Relaxed structures from a DFT study of interstitial C at the 30° Shockley partial in Ge (Fd-3m)

They can include metastable forms and reference structures, such as a clean host or a free molecule. Learned potentials proposed many of the starting structures, and made any amorphous part.

The defect in the perfect supercell (CGe576), relaxed in r2SCAN:
577
Lattice="20.8635 -19.6703 0 20.8635 19.6703 0 0 0 16.0607" pbc="T T T"
Ge 20.878 -17.188 0.02
Ge 23.193 -16.378 0.013
Ge 16.23 -13.906 0.018
Ge 23.187 -13.921 0.006
Ge 18.55 -13.097 0.012
Ge 25.504 -13.106 0.001
Ge 11.587 -10.647 0.008
Ge 18.547 -10.642 0.007
Ge 13.906 -9.829 0.008
Ge 20.866 -9.827 0.001
Ge 13.906 -7.371 0.005
Ge 9.268 -6.554 0.007
Ge 16.225 -6.553 0.002
Ge 9.269 -4.096 0.007
Ge 16.225 -4.096 0
Ge 4.631 -3.278 0.011
Ge 11.587 -3.277 0.004
Ge 4.634 -0.819 0.013
Ge 11.589 -0.82 0.002
Ge 0.029 0.026 0.03
Ge 6.952 0.001 0.007
Ge 6.953 2.459 0.004
Ge 34.76 2.544 0.046
Ge 9.272 3.278 -0.001
Ge 30.136 3.281 -0.002
Ge 37.095 3.312 0.028
Ge 30.135 5.74 0.003
Ge 25.498 6.557 -0.001
Ge 32.451 6.566 0.01
Ge 25.497 9.016 0.004
Ge 20.859 9.835 0.002
Ge 27.815 9.837 0.005
Ge 20.862 12.294 0.008
Ge 27.814 12.295 0.008
Ge 23.179 13.114 0.01
Ge 23.175 15.572 0.017
Ge 39.443 -0.78 0.052
Ge 34.751 0.109 0.101
Ge 18.72 16.437 0.12
Ge 37.317 -4.072 0.289
Ge 33.645 -4.093 1.944
Ge 29.036 -3.285 1.941
Ge 19.711 -16.377 2.026
Ge 19.707 -13.92 2.019
Ge 26.662 -13.928 2.008
Ge 15.066 -13.096 2.025
Ge 22.026 -13.105 2.014
Ge 28.981 -10.651 1.997
Ge 15.066 -10.641 2.018
Ge 22.025 -10.647 2.009
Ge 10.427 -9.829 2.016
Ge 17.385 -9.826 2.014
Ge 24.343 -9.83 2.003
Ge 10.427 -7.371 2.015
Ge 17.385 -7.37 2.01
Ge 24.343 -7.372 1.999
Ge 31.302 -7.372 1.982
Ge 12.746 -6.553 2.013
Ge 19.704 -6.553 2.005
Ge 26.662 -6.554 1.991
Ge 33.622 -6.552 1.985
Ge 5.793 -4.097 2.021
Ge 12.744 -4.096 2.012
Ge 19.705 -4.096 2.001
Ge 26.698 -4.096 1.97
Ge 8.11 -3.277 2.016
Ge 15.063 -3.277 2.007
Ge 22.024 -3.279 1.994
Ge 1.177 -0.811 2.039
Ge 8.111 -0.819 2.015
Ge 15.066 -0.82 2.005
Ge 22.026 -0.822 1.997
Ge 28.993 -0.825 1.988
Ge 3.49 0.008 2.026
Ge 10.43 0 2.01
Ge 17.385 -0.001 2.002
Ge 24.344 0 1.996
Ge 31.312 -0.009 1.986
Ge 3.484 2.466 2.02
Ge 10.431 2.458 2.007
Ge 17.386 2.457 2
Ge 24.342 2.458 2
Ge 31.299 2.457 2.002
Ge 38.255 2.482 2.032
Ge 5.801 3.284 2.014
Ge 12.749 3.278 2.002
Ge 19.704 3.276 1.999
Ge 26.66 3.278 2.001
Ge 33.598 3.326 2.048
Ge 12.75 5.736 1.998
Ge 19.703 5.735 1.998
Ge 26.658 5.737 2.006
Ge 33.604 5.774 2.032
Ge 8.116 6.56 2.003
Ge 15.067 6.56 1.995
Ge 22.021 6.556 2.004
Ge 28.975 6.56 2.01
Ge 15.068 9.021 1.987
Ge 22.02 9.015 2.009
Ge 28.974 9.018 2.013
Ge 10.436 9.838 1.992
Ge 17.386 9.845 1.996
Ge 24.338 9.835 2.012
Ge 17.377 12.309 1.974
Ge 24.339 12.294 2.017
Ge 19.708 13.11 2.021
Ge 26.656 13.115 2.017
Ge 35.946 -3.237 2.129
Ge 35.947 -0.78 2.059
Ge 38.266 0.025 2.05
Ge 19.804 15.567 2.109
Ge 22.092 16.4 2.064
Ge 20.867 -17.205 4.033
Ge 23.184 -16.387 4.027
Ge 16.226 -13.92 4.03
Ge 23.183 -13.929 4.021
Ge 18.545 -13.105 4.026
Ge 25.501 -13.11 4.015
Ge 25.501 -10.652 4.01
Ge 11.584 -10.638 4.029
Ge 18.545 -10.647 4.021
Ge 13.905 -9.826 4.025
Ge 20.863 -9.83 4.016
Ge 27.82 -9.833 4.005
Ge 13.905 -7.37 4.021
Ge 20.863 -7.372 4.012
Ge 27.821 -7.374 3.998
Ge 9.268 -6.553 4.024
Ge 16.224 -6.553 4.017
Ge 23.182 -6.554 4.005
Ge 30.141 -6.556 3.991
Ge 9.264 -4.096 4.028
Ge 16.224 -4.096 4.013
Ge 23.194 -4.097 3.994
Ge 30.149 -4.097 3.976
Ge 4.662 -3.276 4.046
Ge 11.584 -3.277 4.021
Ge 18.543 -3.278 4.007
Ge 25.518 -3.279 3.98
Ge 32.469 -3.277 3.955
Ge 4.642 -0.817 4.035
Ge 11.588 -0.82 4.018
Ge 18.546 -0.821 4.007
Ge 25.506 -0.821 3.999
Ge 32.459 -0.818 4.004
Ge 0.009 0.007 4.042
Ge 6.958 0.003 4.026
Ge 13.907 -0.001 4.013
Ge 20.866 -0.004 4.003
Ge 27.826 -0.004 3.996
Ge 6.957 2.461 4.021
Ge 13.908 2.457 4.01
Ge 20.866 2.452 4.003
Ge 27.819 2.456 4.007
Ge 34.77 2.48 4.039
Ge 9.274 3.28 4.015
Ge 16.226 3.277 4.006
Ge 23.182 3.278 4.008
Ge 30.136 3.277 4.009
Ge 37.09 3.293 4.038
Ge 9.274 5.738 4.01
Ge 16.226 5.736 4.002
Ge 23.181 5.737 4.012
Ge 30.134 5.738 4.016
Ge 11.592 6.557 4.006
Ge 18.545 6.555 4.004
Ge 25.499 6.557 4.014
Ge 32.444 6.579 4.035
Ge 11.592 9.016 4
Ge 18.544 9.014 4.003
Ge 25.497 9.016 4.019
Ge 13.911 9.834 3.997
Ge 20.863 9.832 4.019
Ge 27.814 9.838 4.021
Ge 13.912 12.293 3.995
Ge 20.865 12.29 4.027
Ge 27.815 12.296 4.025
Ge 16.232 13.108 4.001
Ge 23.184 13.112 4.029
Ge 37.112 -4.102 4.084
Ge 39.419 -0.814 4.052
Ge 34.769 0.022 4.054
Ge 23.221 15.57 4.066
Ge 18.565 16.397 4.066
Ge 19.703 -16.388 6.039
Ge 19.703 -13.93 6.033
Ge 26.658 -13.933 6.023
Ge 15.064 -13.105 6.036
Ge 22.021 -13.111 6.028
Ge 22.021 -10.653 6.023
Ge 28.976 -10.656 6.013
Ge 15.065 -10.648 6.031
Ge 10.425 -9.825 6.035
Ge 17.384 -9.83 6.028
Ge 24.339 -9.834 6.017
Ge 10.427 -7.369 6.034
Ge 17.384 -7.372 6.024
Ge 24.339 -7.376 6.012
Ge 31.293 -7.379 6.001
Ge 12.746 -6.552 6.029
Ge 19.702 -6.554 6.018
Ge 26.658 -6.558 6.005
Ge 33.612 -6.562 6
Ge 12.747 -4.096 6.028
Ge 19.705 -4.097 6.011
Ge 26.656 -4.099 5.995
Ge 33.609 -4.103 5.972
Ge 8.111 -3.277 6.044
Ge 15.066 -3.278 6.022
Ge 22.024 -3.278 6.002
Ge 28.972 -3.28 5.981
Ge 35.923 -3.278 6.047
Ge 8.111 -0.82 6.035
Ge 15.068 -0.821 6.019
Ge 22.025 -0.821 6.011
Ge 28.977 -0.821 6.008
Ge 3.476 0.001 6.04
Ge 10.43 -0.001 6.027
Ge 17.387 -0.004 6.015
Ge 24.344 -0.001 6.009
Ge 31.294 0.002 6.011
Ge 3.476 2.459 6.034
Ge 10.43 2.457 6.023
Ge 17.387 2.453 6.012
Ge 24.341 2.457 6.014
Ge 31.293 2.461 6.019
Ge 38.248 2.463 6.043
Ge 5.794 3.279 6.028
Ge 12.749 3.275 6.018
Ge 19.707 3.268 6.01
Ge 26.659 3.277 6.016
Ge 33.607 3.292 6.042
Ge 12.749 5.733 6.013
Ge 19.708 5.722 6.006
Ge 26.657 5.736 6.021
Ge 33.609 5.749 6.036
Ge 8.112 6.556 6.018
Ge 15.067 6.551 6.011
Ge 22.022 6.554 6.02
Ge 28.974 6.558 6.024
Ge 15.067 9.009 6.005
Ge 22.022 9.014 6.027
Ge 28.974 9.017 6.028
Ge 10.431 9.832 6.008
Ge 17.387 9.825 6.012
Ge 24.339 9.834 6.029
Ge 17.387 12.284 6.008
Ge 24.34 12.293 6.036
Ge 19.703 13.111 6.033
Ge 26.657 13.114 6.035
Ge 5.795 -4.098 6.058
Ge 1.159 -0.819 6.05
Ge 35.931 -0.817 6.052
Ge 38.248 0.004 6.053
Ge 19.711 15.571 6.073
Ge 22.026 16.392 6.056
Ge 20.859 -17.214 8.046
Ge 23.176 -16.394 8.041
Ge 16.223 -13.93 8.043
Ge 23.177 -13.935 8.035
Ge 18.542 -13.111 8.04
Ge 25.495 -13.116 8.03
Ge 18.542 -10.652 8.035
Ge 25.495 -10.658 8.025
Ge 11.587 -10.649 8.04
Ge 13.906 -9.829 8.038
Ge 20.86 -9.834 8.03
Ge 27.812 -9.839 8.019
Ge 13.907 -7.372 8.036
Ge 20.86 -7.376 8.025
Ge 27.811 -7.381 8.014
Ge 9.268 -6.553 8.041
Ge 16.225 -6.553 8.032
Ge 23.177 -6.557 8.019
Ge 30.129 -6.563 8.007
Ge 9.274 -4.096 8.046
Ge 16.229 -4.096 8.029
Ge 23.172 -4.099 8.012
Ge 30.114 -4.104 7.989
Ge 37.083 -4.116 8.025
Ge 11.591 -3.278 8.037
Ge 18.548 -3.278 8.023
Ge 25.485 -3.279 8
Ge 32.426 -3.286 7.962
Ge 4.627 -0.823 8.05
Ge 11.59 -0.822 8.033
Ge 18.547 -0.82 8.023
Ge 25.499 -0.821 8.017
Ge 32.447 -0.826 8.016
Ge 6.947 -0.003 8.041
Ge 13.908 -0.004 8.028
Ge 20.866 -0.002 8.021
Ge 27.818 -0.001 8.017
Ge 6.949 2.455 8.036
Ge 13.908 2.452 8.024
Ge 20.864 2.456 8.022
Ge 27.817 2.458 8.024
Ge 34.767 2.463 8.045
Ge 9.268 3.274 8.03
Ge 16.227 3.267 8.02
Ge 23.182 3.276 8.024
Ge 30.134 3.282 8.026
Ge 37.085 3.282 8.048
Ge 9.269 5.732 8.025
Ge 16.228 5.722 8.014
Ge 23.181 5.734 8.028
Ge 30.133 5.74 8.032
Ge 11.587 6.55 8.02
Ge 18.55 6.53 8.011
Ge 25.498 6.555 8.03
Ge 32.45 6.564 8.043
Ge 11.586 9.008 8.015
Ge 18.554 8.979 8.005
Ge 25.497 9.013 8.036
Ge 13.905 9.825 8.011
Ge 20.859 9.833 8.034
Ge 27.815 9.834 8.037
Ge 13.902 12.284 8.01
Ge 20.859 12.296 8.042
Ge 27.815 12.293 8.042
Ge 16.223 13.094 8.011
Ge 23.175 13.112 8.043
Ge 4.61 -3.281 8.062
Ge 39.4 -0.825 8.062
Ge 34.762 0.004 8.053
Ge 41.718 -0.003 8.055
Ge 23.144 15.571 8.081
Ge 18.53 16.385 8.075
Ge 19.7 -13.933 10.047
Ge 26.652 -13.94 10.037
Ge 15.065 -13.107 10.049
Ge 22.018 -13.114 10.042
Ge 22.018 -10.656 10.037
Ge 28.969 -10.663 10.026
Ge 15.066 -10.649 10.045
Ge 10.428 -9.83 10.047
Ge 17.384 -9.831 10.042
Ge 24.334 -9.838 10.032
Ge 10.429 -7.373 10.047
Ge 17.385 -7.373 10.039
Ge 24.332 -7.379 10.026
Ge 31.286 -7.387 10.015
Ge 12.748 -6.554 10.044
Ge 19.703 -6.555 10.034
Ge 26.646 -6.56 10.018
Ge 33.604 -6.569 10.016
Ge 12.751 -4.096 10.043
Ge 19.706 -4.097 10.032
Ge 26.631 -4.101 10.005
Ge 33.571 -4.103 9.959
Ge 8.107 -3.279 10.049
Ge 15.069 -3.278 10.038
Ge 22.024 -3.279 10.027
Ge 28.939 -3.284 9.988
Ge 35.884 -3.282 9.98
Ge 8.109 -0.822 10.046
Ge 15.069 -0.82 10.036
Ge 22.024 -0.821 10.029
Ge 28.975 -0.824 10.024
Ge 10.428 -0.005 10.04
Ge 17.387 -0.002 10.032
Ge 24.343 -0.001 10.028
Ge 31.294 0.003 10.024
Ge 3.467 2.452 10.049
Ge 10.427 2.451 10.036
Ge 17.386 2.455 10.031
Ge 24.341 2.457 10.032
Ge 31.292 2.462 10.033
Ge 5.787 3.272 10.043
Ge 12.746 3.267 10.031
Ge 19.705 3.274 10.031
Ge 26.659 3.277 10.033
Ge 12.745 5.722 10.026
Ge 19.703 5.732 10.031
Ge 26.658 5.736 10.038
Ge 33.611 5.742 10.05
Ge 8.107 6.549 10.032
Ge 15.065 6.533 10.02
Ge 22.02 6.554 10.036
Ge 28.975 6.558 10.041
Ge 15.064 8.984 10.011
Ge 22.019 9.013 10.041
Ge 28.975 9.016 10.044
Ge 10.423 9.824 10.021
Ge 17.391 9.775 10.005
Ge 24.336 9.834 10.043
Ge 17.402 12.215 9.981
Ge 24.335 12.292 10.05
Ge 19.687 13.106 10.048
Ge 26.653 13.112 10.049
Ge 19.698 -16.392 10.053
Ge 5.788 -4.1 10.056
Ge 1.136 -0.829 10.067
Ge 35.925 -0.828 10.056
Ge 3.46 -0.008 10.056
Ge 38.238 0 10.068
Ge 38.244 2.459 10.055
Ge 33.611 3.282 10.054
Ge 19.593 15.569 10.141
Ge 21.946 16.381 10.093
Ge 32.368 -3.276 11.931
Ge 23.174 -13.938 12.05
Ge 25.492 -13.121 12.045
Ge 25.492 -10.661 12.039
Ge 18.544 -10.649 12.05
Ge 20.863 -9.832 12.046
Ge 27.808 -9.845 12.033
Ge 20.862 -7.374 12.042
Ge 27.802 -7.385 12.024
Ge 16.226 -6.554 12.047
Ge 23.181 -6.556 12.037
Ge 30.115 -6.573 12.017
Ge 36.796 -4.288 12.004
Ge 16.228 -4.097 12.046
Ge 23.184 -4.098 12.036
Ge 30.078 -4.112 11.987
Ge 11.588 -3.278 12.05
Ge 18.546 -3.278 12.041
Ge 25.503 -3.279 12.031
Ge 11.589 -0.821 12.048
Ge 18.546 -0.821 12.04
Ge 25.503 -0.821 12.036
Ge 32.441 -0.826 12.032
Ge 13.908 -0.002 12.044
Ge 20.865 -0.002 12.038
Ge 27.821 -0.001 12.035
Ge 6.947 2.452 12.049
Ge 13.907 2.455 12.041
Ge 20.864 2.456 12.039
Ge 27.819 2.457 12.04
Ge 9.265 3.267 12.043
Ge 16.226 3.274 12.039
Ge 23.182 3.277 12.04
Ge 30.136 3.28 12.043
Ge 9.262 5.722 12.039
Ge 16.225 5.731 12.036
Ge 23.18 5.736 12.043
Ge 30.135 5.739 12.048
Ge 11.58 6.533 12.032
Ge 18.543 6.552 12.04
Ge 25.498 6.556 12.046
Ge 11.573 8.983 12.025
Ge 18.54 9.01 12.04
Ge 25.497 9.015 12.05
Ge 13.891 9.786 12.012
Ge 20.857 9.833 12.048
Ge 13.892 12.228 12.013
Ge 16.229 12.98 11.97
Ge 20.85 -17.22 12.062
Ge 23.17 -16.4 12.056
Ge 16.224 -13.925 12.057
Ge 18.544 -13.107 12.054
Ge 11.588 -10.649 12.053
Ge 13.906 -9.83 12.053
Ge 13.907 -7.372 12.051
Ge 9.268 -6.554 12.053
Ge 9.269 -4.097 12.054
Ge 4.622 -3.281 12.06
Ge 4.629 -0.823 12.059
Ge 39.365 -0.839 12.088
Ge 6.947 -0.005 12.053
Ge 34.763 -0.011 12.062
Ge 41.695 -0.016 12.074
Ge 34.771 2.454 12.063
Ge 37.089 3.286 12.061
Ge 32.451 6.564 12.054
Ge 27.814 9.836 12.051
Ge 20.853 12.292 12.054
Ge 27.814 12.294 12.054
Ge 23.171 13.112 12.056
Ge 23.165 15.57 12.068
Ge 18.319 16.36 12.16
C 35.549 -4.206 13.46
Ge 33.659 -4.246 13.747
Ge 28.954 -10.684 14.042
Ge 24.345 -9.829 14.048
Ge 24.343 -7.372 14.044
Ge 31.242 -7.442 14.023
Ge 33.548 -6.659 14.002
Ge 26.661 -6.556 14.038
Ge 19.705 -4.097 14.049
Ge 26.669 -4.098 14.039
Ge 22.024 -3.278 14.044
Ge 28.99 -3.282 14.026
Ge 22.025 -0.821 14.045
Ge 28.985 -0.823 14.04
Ge 17.386 -0.002 14.048
Ge 24.343 -0.001 14.044
Ge 31.302 0.002 14.046
Ge 17.386 2.456 14.046
Ge 24.342 2.458 14.047
Ge 12.748 3.275 14.048
Ge 19.704 3.275 14.046
Ge 26.66 3.278 14.048
Ge 12.747 5.732 14.044
Ge 19.703 5.733 14.047
Ge 8.099 6.535 14.047
Ge 15.066 6.553 14.044
Ge 15.061 9.011 14.033
Ge 10.403 9.786 14.032
Ge 17.377 9.839 14.047
Ge 17.379 12.301 14.03
Ge 19.731 -16.353 14.072
Ge 19.717 -13.903 14.064
Ge 26.647 -13.946 14.053
Ge 15.067 -13.104 14.065
Ge 22.033 -13.097 14.058
Ge 15.066 -10.647 14.061
Ge 22.028 -10.642 14.054
Ge 10.428 -9.83 14.06
Ge 17.385 -9.829 14.058
Ge 10.428 -7.373 14.06
Ge 17.385 -7.372 14.055
Ge 12.747 -6.554 14.058
Ge 19.704 -6.554 14.05
Ge 5.79 -4.098 14.064
Ge 12.748 -4.096 14.057
Ge 8.108 -3.278 14.061
Ge 15.066 -3.278 14.053
Ge 1.151 -0.821 14.073
Ge 8.11 -0.82 14.06
Ge 15.067 -0.82 14.051
Ge 3.47 -0.003 14.066
Ge 10.429 -0.001 14.055
Ge 38.315 0.093 14.104
Ge 3.47 2.454 14.063
Ge 10.429 2.456 14.052
Ge 31.295 2.461 14.052
Ge 38.278 2.532 14.08
Ge 5.787 3.269 14.057
Ge 33.609 3.291 14.066
Ge 26.658 5.737 14.053
Ge 33.611 5.748 14.062
Ge 22.02 6.556 14.051
Ge 28.975 6.559 14.056
Ge 22.019 9.014 14.055
Ge 28.974 9.017 14.059
Ge 24.336 9.835 14.057
Ge 24.336 12.293 14.061
Ge 19.697 13.114 14.065
Ge 26.654 13.114 14.061
Ge 19.672 15.575 14.083
Ge 21.998 16.392 14.071
Ge 35.957 -0.568 14.153
Ge 36.265 -2.919 14.555
Ge 32.623 -3.303 15.893
Ge 27.823 -7.369 16.046
Ge 30.144 -6.557 16.032
Ge 23.187 -4.097 16.05
Ge 30.246 -4.093 15.985
Ge 25.506 -3.278 16.043
Ge 25.506 -0.82 16.049
Ge 32.484 -0.833 16.037
Ge 27.825 -0.002 16.048
Ge 11.593 9.018 16.044
Ge 13.913 9.853 16.038
Ge 13.9 12.321 16.023
Ge 16.217 13.16 16.022
Ge 25.504 -10.648 16.057
Ge 27.822 -9.831 16.05
Ge 20.865 -7.371 16.058
Ge 23.183 -6.554 16.052
Ge 18.544 -3.278 16.056
Ge 18.546 -0.82 16.055
Ge 13.907 -0.001 16.059
Ge 20.864 -0.001 16.052
Ge 13.908 2.457 16.056
Ge 20.864 2.456 16.053
Ge 27.82 2.457 16.055
Ge 16.226 3.276 16.054
Ge 23.182 3.278 16.054
Ge 9.273 5.737 16.055
Ge 16.226 5.734 16.051
Ge 23.18 5.736 16.058
Ge 11.592 6.559 16.051
Ge 18.543 6.555 16.053
Ge 18.54 9.014 16.052
